Simulation summary

With GGA-PBEsol, we obtain for Hg<sub>4</sub>SSe<sub>3</sub> [P-4m2, no. 115] a ΔE<sub>f</sub> of -0.19 eV/atom. With GGA-PBEsol, we obtain for MoSiSb [I4mm, no. 107] a ΔE<sub>f</sub> of -0.02 eV/atom.